Simulation summary

Calculations on the RhAg₂F₈ (1 0 0) surface [C2/m, No. 12] (thickness t = 9.6 Å) with DFT (r2SCAN) (remark: doubtful: the cells may be in different spin or electronic states, so their differences needn't come from the stated change) yield a net spin moment of 0.22 μB per atom.
With PBEsol+SOC, we obtain for U₂SbAsSe₂ [P2₁/m, No. 11] a net spin moment of 0.62 μB per atom.